DFT results

With r²SCAN with HSE06 band edges, we obtain for an In(Cd) center in stannite copper cadmium tin selenide (I-42m) (at the defect's most favorable μ limit) (remark: further charges may be stable) a formation energy with Fermi level at valence band top (charge +1) of -0.27 eV and a formation energy with Fermi level at valence band top (charge 0) of 0.33 eV.
With hybrid DFT (HSE06), we obtain for a (101)-oriented surface of ordered K0.75Li0.25Si (Pnma) (2 K termination above K, from the bulk band edges) an ionization energy of 2.99 eV.
Calculations on Al on In's site in In3AlSb4 (I-42m) (site 4d at 0 0.5 0.25, in the growth that favours it most) with r²SCAN+rVV10 with HSE06 band edges yield a formation energy with Fermi level at valence band top (charge 0) of 0.05 eV.
Calculations on a (001)-oriented surface of Ba5Sr4In4 (I4/m) (Ba5Sr4In4 termination above Ba5Sr4In4) with DFT (r2SCAN) yield a work function of 2.64 eV.
With r²SCAN+U, we obtain for the (100) surface of NaCrSi2O6 (C2/c) (ending in half a plane of NaCr over O) an outer atoms move out from slab middle (Na) of -0.01 Å and an outer atoms move out from slab middle (Cr) of -1.05 Å.
Calculations on a v(Tl) center in Tl2GeSe3 (P-1) (crystallographic site 2i, (x, y, z) = (0.25, 0.18, 0.89)) with hybrid DFT (HSE06) yield a transition level above valence band (0/-1) of 0.02 eV and a transition level below conduction band (0/-1) of 1.58 eV.
Calculations on a Li(Cd) center in ordered Mg0.5Cd0.5Se (P-4m2) (at the defect's most favorable μ limit) with r²SCAN+rVV10 with HSE06 band edges (remark: further charges may be stable) yield a formation energy with Fermi level in mid gap of 0.40 eV.
Calculations on a dilute Ru dopant in 211 MAX phase chromium aluminum carbide with DFT (r2SCAN) (remark: it replaces Cr; with a chemical potential of -0.06 eV for the replaced atom) yield a heat of solution from its element of 0.24 eV.
Calculations on Ru interstitial migration in InP (indium(III) phosphide) (q=0, unpaired electrons: 2) with CCSD(T) embedded in RPA+ (remark: The region's orbitals weren't clearly set apart from the rest in both structures, so the two regions may not be alike; The program warned of embedding_open_shell_cut) yield a migration barrier (in all three dimensions) of 0.61 eV.
With DFT (r2SCAN), we obtain for a dilute Pt dopant in anti-CdI2-type tantalum hemicarbide (remark: it replaces Ta) a heat of solution at saturation of 2.59 eV and a change of volume of -1.8 Å³ per solute atom.
With r²SCAN with HSE06 band edges, we obtain for a v(F) center in La(CO3)F (lanthanum fluorocarbonate) (P-62m) (1a (0, 0, 0)) (remark: The perfect crystal gains by a distortion that a defect or a carrier set off in another calculation, so it is probably unstable at 0 K, and these numbers are for the undistorted form; From another starting structure this defect rearranged the whole cell, so a lower form exists, its energies are upper limits, and its levels may be wrong) a unpaired electrons (charge +1) of 0.00, a unpaired electrons (charge 0) of 1 and a unpaired electrons (charge -1) of 0.00.
With DFT (r2SCAN), we obtain for a (0001)-oriented surface of C14 TaMn2 (Ta termination above Mn and, on the other side, 3 Mn termination above Ta) a mean surface energy of 2.84 J/m² and a mean tensile surface stress averaged over directions of 1.3 N/m.